| Formula | Symmetry | Theory | Calculated electronic band gap [eV] |
|---|---|---|---|
| monoclinic PbSnBa₂O₆ | No. 12 | WC | 0.42 |
| monoclinic PtSr₂TeO₆ | No. 12 | LC-ωPBE+SOC | 8.67 |